* bare TiN(100) vs. amorphous SiO2 (4.1 OH nm⁻²), initial uptake of (benzene)(1,3-cyclohexadiene)ruthenium after the inhibitor bis(dimethylamino)dimethylsilane (100 Pa; a layer with a one-molecule gap in each cell wherever it stays), precursor pressure at the surface 10 Pa: transition-state theory on optB88-vdW//r2SCAN+rVV10 (no better than guessing on published processes) (remark: r2SCAN+rVV10 missed its lab check on sticking probabilities; first steps on ideal surfaces, not a film's selectivity; one patch of a glass that a learned potential made; the slab has a lower form; this approach missed its lab check on selectivity; uptake on SiO2 is rough; uptake on TiN(100) is rough) base-10 logarithm of the TiN(100)-to-SiO2 uptake rate ratio at 150 °C 16.0, base-10 logarithm of the TiN(100)-to-SiO2 uptake rate ratio at 250 °C 14.4